Simulation summary

YLa$_{6}$Se$_{8}$ [Fm-3m] by MS-PBEl -> volume per atom 30 Å^3/atom
OsCrTa$_{2}$ [P4/mmm] by HSE -> calculated bandgap 0.0 eV
MgC$_{2}$ [P4$_{2}$/mnm], +1.5% biaxial strain in (110), no Poisson relaxation by mTASK -> CBM effective mass 0.42 mₑ
C$_{4}$H$_{10}$N$_{2}$O$_{4}$ [Pccn], -1% (010) biaxial strain by r²SCAN+D3(BJ)-ATM -> calculated direct band gap 5.676 eV
Ni$_{5}$Ti [Cmmm] by GGA-PBEsol -> volume per atom 11 Å^3/atom
ZrAgZn2 [Fm-3m] by WC -> frequency of the lowest Γ-point optical mode (negative values denote imaginary frequencies) 126.8 cm^-1, R(589 nm) 47.75 %, refractive index at 589 nm 2.972, 589 nm extinction coefficient 2.641, refractive index at 193 nm 1.529, 193 nm extinction coefficient 2.497
WLiRbO$_{4}$ [P6$_{3}$], with the lattice vectors of RbLiCrO$_{4}$ by GW (G0W0 from HSE06) -> calculated bandgap 7.3 eV
Ge$_{3}$Bi$_{4}$ [P-43m], pressurized to 2 GPa by SCAN -> volume per atom 31 Å^3/atom
HfCu$_{2}$P$_{2}$ [P-3m1] by HSE -> DOS within ~0.2 eV of E$_{F}$ 0.077 states/eV per atom
AgPO3 [R-3] by revTPSS (remark: doubtful) -> directionally averaged hole effective mass (harmonic mean) 1.510 mₑ
Al$_{2}$Ge$_{2}$O$_{7}$ [P4$_{3}$2$_{1}$2] by r²SCAN (remark: doubtful) -> directionally averaged hole effective mass (harmonic mean) 1.847 mₑ
LiSrSb [P6$_{3}$/mmc] by optPBE-vdW (remark: without LO-TO splitting) -> highest-frequency Γ mode without LO–TO splitting 359 cm^-1